r2SCAN on HSE06 geometries run on rutile TiO2, Ga-for-Ti substitution, charge 0, spin 1/2, about C1 symmetry, nucleus: Ti with 6 O at 1.84 to 2.14 Å, 2.14 Å from the atom with the most spin (remark: in a test radical the isotropic part was over 25% off the all-electron value) finished: ⁴⁷Ti isotropic hyperfine coupling constant = 3.75 MHz, dipolar hyperfine constant T for ⁴⁷Ti (A∥ = a_iso + 2T) = -0.23 MHz